- tungsten (110) surface, bare before adsorption, with 1.2 × 10¹⁴ Cl atoms/cm² adsorbed, reaction HCl(g) → Cl(surface) + 1/2 H2(g), 0.85 nm² cell: r2SCAN+rVV10 (remark: this method missed its lab check) avg. reaction energy, zero to current coverage -2.13 eV